{"formula": "gas-phase ion-pair formation e⁻ + GaH3(SMe2) → GaH2(SMe2)⁺ + H⁻ + e⁻", "xc": "r²SCAN-D4//ωB97X-D3(BJ)", "remark": "not checked against measurements", "thermochemical threshold at 0 K [eV]": 8.34}
{"formula": "gas-phase dissociative ionization e⁻ + Cu(OH)(Me-amd) → Cu(OH) + Me-amd⁺ (rearranged) + 2 e⁻", "case": "Me-amd: N,N'-dimethylacetamidinato", "xc": "r²SCAN-D4//ωB97X-D3(BJ)", "remark": "not checked against measurements", "thermochemical threshold at 0 K [eV]": 11.22}